Computed values

crystal  case  method  remark  calculated centroid of the second-lowest minority-spin impurity band in the band gap, measured from the valence band maximum [eV]  calculated lowest energy of the second-lowest minority-spin intragap impurity band above the VB edge [eV]  calculated upper band edge of the second-lowest minority-spin defect band in the gap, relative to the valence band top [eV]  occupation of the second-lowest minority-spin in-gap impurity band [%]  Te share of the second-lowest minority-spin impurity band in the gap [%]  projection of the second-lowest minority-spin in-gap impurity band onto the atoms adjacent to Te [%]
AlN (P63mc) with Te on 6.25% of the N sites (3.0×10²¹ cm⁻³)  periodic array of neutral dopants, at the undoped r2SCAN lattice, no spin-orbit coupling  HSE06 on r2SCAN geometries  not checked against measurements; the structure may be peculiar to so small a cell  0.90  0.17  1.43  100  48  10